DFT results

Crystal  Case  Method  Remark  Segregation energy relative to the same defect in bulk WSi₂ (negative = favourable) [eV]
diffusion of the interstitial N along the coincidence interface of tetragonal WSi2(110) with Ta-terminated WC-type TaN(0001)  matched at 4:9 surface cells, rotated by 0.2°, TaN strained by 3.1% and 2.3%  r²SCAN  this method missed its lab check; an idealized interface  -4.47
diffusion of the pair of substitutional Cl and a vacancy on Si sites along the (114)[1-10] symmetric tilt grain boundary in C11b WSi2  -  r²SCAN  not checked against measurements  -2.94